First-principles data

Task: estimate the r²SCAN result for RuPdK₂O₆ (Imma).
Answer: ρ 4.62 g/cm3, formation energy ΔEcp relative to the most competing phases 139 meV/atom, energy of cohesion 3.98 eV atom⁻¹ and density of states at the Fermi level 0.28 per eV per atom